Within r²SCAN, NiAs-type MgSe is found to have a shear modulus of 37 GPa and a Young's modulus of 94 GPa.
2H-AlP was studied in DD-r2SCANH, where its excess of the least direct gap over the band gap by DD-r2SCANH equals 0.63 eV.